## Ir2 P2 Y1, (100)-oriented film, about 8 Å thick (on the ordered crystal's own axes), with Pt for the outermost Ir
LDA results
density of states within about 0.2 eV of the Fermi level: 0.602 states/eV per atom

## Nb2 W5 (R$\bar{3}$m), (0001) surface plane, 6.4 Å film
HSE results
computed band gap: 0.00 eV

## ordered Hf$_{0.5}$Ti$_{1.5}$Mn (P4/mmm)
GGA-PBEsol results
density of states within about 0.4 eV of the Fermi level: 1.239 states/eV per atom

## B1 AlN
LDA results
computed band gap: 4.51 eV
observed: AlN (2H, P63mc): band gap 6.2 eV (300 K)